Calculated properties

Si44N62H26 supercell representing amorphous SiN:H with 20 at% H, reaction Si-N + NH3 → Si-NH2 + H-N of one molecule with one Si-N bond, at one 1.78 Å bond picked for a low transition state, with the attacked Si bonded to 1 H and 3 N, and the leaving N to 3 Si at angles of 107° and 120° to the bond, with the molecule beside it, before it reacts by r²SCAN+rVV10 (remark: the glass is a bond-switching model) → net Bader charge of the silicon atom under attack 3.00 e, q_Bader(leaving N) -2.26 e, Bader charge q of the N from the incoming molecule -1.40 e, atoms-in-molecules (AIM) net charge of the transferred hydrogen 0.46 e
hydrogenated amorphous silicon carbide (SiC:H) with 42% H (modelled as Si40C44H60), reaction Si-C + NH3 → Si-NH2 + H-C of one molecule with one Si-C bond, at one 1.92 Å bond picked for a low transition state, with the attacked Si bonded to 1 H and 3 C, and the leaving C to 4 Si at angles of 82°, 110° and 130° to the bond, in the product by r²SCAN+rVV10 (remark: the glass is a bond-switching model; the molecule falls apart with no barrier) → net Bader charge of the silicon atom under attack 2.84 e, q_Bader(leaving C) -2.15 e, Bader charge q of the N from the incoming molecule -1.59 e, atoms-in-molecules (AIM) net charge of the transferred hydrogen 0.14 e
amorphous Si36N22C28H54 (SiCN:H, [H] = 39 at.%), reaction Si-C + CH3OH → Si-OCH3 + H-C of one molecule with one Si-C bond, at one 1.96 Å bond picked for a low transition state, with the attacked Si bonded to 1 N and 3 C, and the leaving C to 1 H and 3 Si at angles of 102°, 111° and 121° to the bond, before the molecule comes by r²SCAN+rVV10 (remark: the glass is a bond-switching model) → net Bader charge of the silicon atom under attack 2.80 e, q_Bader(leaving C) -2.02 e
porous organosilicate glass (SiCOH) with two methyl groups to three Si (modelled as Si27C18O45H54), reaction Si-CH3 + HCl → Si-Cl + CH4 of one molecule with one Si-CH3 bond, at one 1.84 Å bond picked for a low transition state, with the attacked Si bonded to O at 1.61, O at 1.63, O at 1.63 and C at 1.84 Å, and the leaving C to 3 H and 1 Si at angles of 111°, 111° and 112° to the bond, in the product by r²SCAN+rVV10 (remark: the glass is a bond-switching model) → net Bader charge of the silicon atom under attack 3.20 e, Bader charge q of the Cl from the incoming molecule -0.77 e
P2O5-SiO2 glass with an atomic ratio Si:P of 8:1 (model composition Si32P4O74), reaction Si-O + HCl → Si-Cl + H-O of one molecule with one Si-O bond, at one 1.63 Å bond picked for a low product, with the attacked Si bonded to 4 O, and the leaving O to 2 Si at an angle of 137° to the bond, with the molecule beside it, before it reacts by r²SCAN+rVV10 (remark: the glass is a bond-switching model; the starting state may be no true minimum) → net Bader charge of the silicon atom under attack 3.26 e, q_Bader(leaving O) -1.63 e, Bader charge q of the Cl from the incoming molecule -0.30 e, atoms-in-molecules (AIM) net charge of the transferred hydrogen 0.31 e
Si2N2O with an amorphous structure, reaction Si-O + H2 → Si-H + H-O of one molecule with one Si-O bond, product of the attack on Si with 1 O and 3 N neighbours, at one 1.64 Å bond chosen for a low-lying transition state, the departing O joined to 2 Si at 115° to the bond by r²SCAN+rVV10 (remark: a learned potential made the glass; the attacked bond doesn't fully break) → net Bader charge of the silicon atom under attack 3.05 e, q_Bader(leaving O) -1.57 e, Bader charge of the molecule's attacking hydrogen -0.69 e, atoms-in-molecules (AIM) net charge of the transferred hydrogen 0.68 e
organosilicate glass (SiCOH) with CH2 as a quarter of its bridges (modelled as Si32C16O48H32), reaction Si-O + HBr → Si-Br + H-O of one molecule with one Si-O bond, at one 1.62 Å bond picked for a low product, with the attacked Si bonded to 4 O, and the leaving O to 2 Si at an angle of 131° to the bond, with the molecule beside it, before it reacts by r²SCAN+rVV10 (remark: the glass is a bond-switching model) → net Bader charge of the silicon atom under attack 3.27 e, q_Bader(leaving O) -1.64 e, Bader charge q of the Br from the incoming molecule -0.18 e, atoms-in-molecules (AIM) net charge of the transferred hydrogen 0.19 e
OSG network (SiCOH) of composition Si22C22O33H66 with as many CH3 groups as silicon atoms, reaction Si-O + H2O → Si-OH + H-O of one molecule with one Si-O bond, representative site, bond length 1.62 Å, first shell of attacked Si: 3 O + 1 C, first shell of leaving O: 2 Si at 168° to the bond, transition-state value by r²SCAN+rVV10 (remark: the glass is a bond-switching model) → net Bader charge of the silicon atom under attack 3.13 e, q_Bader(leaving O) -1.55 e, Bader charge q of the O from the incoming molecule -1.43 e, atoms-in-molecules (AIM) net charge of the transferred hydrogen 0.66 e
silicon-rich hydrogenated amorphous silicon nitride (SiN:H) with 13% H (modelled as Si52N56H16), reaction Si-N + NH3 → Si-NH2 + H-N of one molecule with one Si-N bond, at one 1.71 Å bond picked as typical, with the attacked Si bonded to 1 H and 3 N, and the leaving N to 3 Si at angles of 115° and 118° to the bond, before the molecule comes by r²SCAN+rVV10 (remark: the glass is a bond-switching model) → net Bader charge of the silicon atom under attack 3.00 e, q_Bader(leaving N) -2.34 e
amorphous SiO2 of ordinary density, built by bond switching, reaction Si-O + HF → Si-F + H-O of one molecule with one Si-O bond, at one 1.64 Å bond picked for a low product, with the attacked Si bonded to 4 O, and the leaving O to 2 Si at an angle of 143° to the bond, at the transition state by r²SCAN+rVV10 (remark: the glass is a bond-switching model) → net Bader charge of the silicon atom under attack 3.26 e, q_Bader(leaving O) -1.56 e, Bader charge q of the F from the incoming molecule -0.79 e, atoms-in-molecules (AIM) net charge of the transferred hydrogen 0.69 e